First-principles data

Compound, Space group, Case, Theory, Total carbon spin population [electrons], Total magnesium spin population [electrons], Total oxygen spin population [electrons], Total silicon spin population [electrons]
4H-SiC, P63mc, "Mg on Si's site next to interstitial O, 4H polytype, charge +1, spin 1/2, on the quasi-cubic site of Si, about C1 symmetry", DD-PBE0 on HSE06 geometries, 0.90, 0.06, 0.00, 0.04